DFT results

[DFT-HSE06] Bi1 O6 Rb2 Ta1 [Fm-3m]: calculated band gap = 1.96 eV
[PBE0] F5 Rb1 Tl4 [I4/m]: calculated band gap = 4.58 eV
[DFT-HSE06] Lu1 Mg1 S3 Tl1 [P2_1/m]: calculated band gap = 2.10 eV
[DD-r2SCANH with spin-orbit coupling] Ba2 Cl1 Sb1 [Pnma]: calculated band gap = 1.50 eV